First-principles data

Crystal  Symmetry  System  Functional  Remark  Substitution energy [eV]
CaCoSi  P4/nmm, tetragonal  Mn on the Co site (Mn_Co), 1-in-8 replacement  PET-OMat-S (machine-learned potential)  -  0.37
Cr4AlB6 MAB phase  -  In on the Al site (In_Al), 1-in-4 replacement  HSE06  doubtful: it includes the strain energy of another functional's geometry  2.31
Zr2TiGeO8  P2, monoclinic  Al on the Ge site (Al_Ge), 1-in-4 replacement  PET-OMat-S (machine-learned potential)  -  -2.64
MgLaZnIn2  I-4m2, tetragonal  Ag on the In site (Ag_In), 1-in-10 replacement  PBEsol  -  0.31
Pb3SnSSe3  Pmm2, orthorhombic  Cl on the Se site (Cl_Se) (site 2 of 3), 1-in-12 replacement  PBEsol  doubtful  -0.45
Li2MnBr4  Cmmm, orthorhombic  Cd on the Li site (Cd_Li), 1-in-8 replacement  LDA  doubtful: it includes the strain energy of another functional's geometry  3.74
ordered Rb0.5K1.5CuAs  Pm, monoclinic  Zn on the Cu site (Zn_Cu), 1-in-8 replacement  PET-OMat-S (machine-learned potential)  -  0.12
Ta2GaC MAX phase  -  Re on the Ta site (Re_Ta), 1-in-16 replacement  PBEsol  -  1.72